Calculated properties

Task: estimate the rev-vdW-DF2 result for adsorbed CH3O on Ru(0001) (cyclopentadienyl precoverage 1.9 nm⁻²) (1.59 nm² cell).
Answer: smallest bond length between O of the adsorbate and Ru of the surface 2.15 Å, d(C–H) in the adsorbate 1.10 Å and d(C–O) in the adsorbate 1.42 Å